H6O2ICl (R3m)
functional: DFT (LDA)
remark: doubtful: it relaxed to a cell whose proportions differ from the given one's by over 8%
lowest optical phonon at the zone centre (negative if imaginary): 72.56 cm⁻¹

Rb3Cs5Te4 (#6)
functional: DFT-PBEsol
longitudinal speed of sound in a polycrystal: 2.023 km/s
transverse speed of sound in a polycrystal: 0.986 km/s
elastic Debye temperature: 90.52 K

GaInB2Sb4 (#38)
functional: hybrid DFT (HSE06)
volume: 24 Å³ per atom

VCu3Se3Te (#160), lattice fixed to that of Cu3VS3Te
functional: DFT (r2SCAN)
lowest optical phonon at the zone centre (negative if imaginary): 68.06 cm⁻¹

Zn2HgMgO4 (#25)
functional: DFT (LDA)
volume: 13 Å³ per atom

Sr2PBr (#141)
functional: DFT-PBEsol
mean electron mass: 0.36 electron masses

WTi2Zr (#123)
functional: MS-PBEl
density of states within about 0.2 eV of the Fermi level: 1.515 states/eV per atom
mean Fermi velocity: 3.133 10⁵ m/s

CrWTiC3 (#156), lattice fixed to that of TiWTaC3
functional: WC
net moment: 0.3 μB per atom